ThSnPo in P4/nmm by r²SCAN -> mean atomic volume 31 A^3/atom
ScNb2Al4 intermetallic in I4/mmm, (1 0 1) face by PBEsol -> specific surface energy 2.0 J/m²
BaCu3Al2 intermetallic in Cmcm, (1 1 0) face by r²SCAN -> specific surface energy 0.9 J/m²
barium copper fluoride BaCuF4 in I4/mcm by HSE06 -> theoretical smallest valence-to-conduction band separation at the same k-point 5.53 eV